InSSbSe2 (P3m1) was studied in LDA, where its direction-averaged hole mass mh (harmonic mean) equals 0.453 m_0.
As2CdMgO2Y2 (P-4m2) was studied in r2SCAN, where its direction-averaged hole mass mh (harmonic mean) equals 0.426 m_0.
Within r2SCAN+D3(BJ)-ATM, Al2O7V2 (C2/c) is found to have a direction-averaged hole mass mh (harmonic mean) of 2.409 m_0 and a maximum local spin moment of 0.830 μ_B.
Within PBEsol, CaCu2SiSe3Te (Cm) is found to have a direction-averaged hole mass mh (harmonic mean) of 0.298 m_0.